AlGa$_4$YP$_6$ (#156) by r2SCANh => theoretical direct band gap 2.115 eV
Zn3S2Se (P3m1), +1.5% biaxial strain in the (0001) plane by PBEsol => theoretical direct band gap 1.477 eV
Au$_3$Li$_3$H$_4$F$_2$ (#8) by HISS => theoretical direct band gap 1.979 eV
AuAg$_3$S$_2$ (#155) by TPSSh => theoretical direct band gap 2.237 eV